| Formula | Space group | Case | Theory | Remark | Energy stored in the relaxed damage [eV] |
|---|---|---|---|---|---|
| gallium nitride | P6₃mc | recoiling N atom, hexagonal wurtzite lattice, struck atom bound to 4 gallium atoms, cell of 192 atoms at 0 K, a single 29.7 eV recoil in the [-0.37 1 -0.63 0.32] direction, 20° from heading straight for a bonded atom, initial line of flight missing the gallium atom 1.8 Å ahead by 0.7 Å | HSE06 on r2SCAN geometries | not checked against measurements | 7.43 |